a single Ru adatom on Cu(100) with Ge in a quarter of its top layer; r²SCAN+rVV10 (remark: this method missed its lab check on metal adatoms; the adatom is metastable, as it's lower once it enters or rearranges the surface; functionals disagree on its spin; the added element's arrangement is assumed); E_ad, free-atom reference (negative for exothermic adsorption): -3.910 eV
individual ruthenium adatom on a two-monolayer pseudomorphic palladium film on W(110); PBEsol (remark: the same calculation in r2SCAN+rVV10 missed its lab check on metal adatoms; the adatom is metastable, as it's lower once it enters or rearranges the surface; the added element's arrangement is assumed); E_ad, free-atom reference (negative for exothermic adsorption): -5.198 eV
one Ir adatom on strained Ru(0001) (ε_xx = ε_yy = +3%); r²SCAN+rVV10 (remark: this method missed its lab check on metal adatoms); E_ad, free-atom reference (negative for exothermic adsorption): -6.526 eV
one Mo adatom on Mo(110) with substitutional Al at x = 0.25 in the first atomic layer; r²SCAN+rVV10 (remark: this method missed its lab check on metal adatoms; the added element's arrangement is assumed); E_ad, free-atom reference (negative for exothermic adsorption): -4.562 eV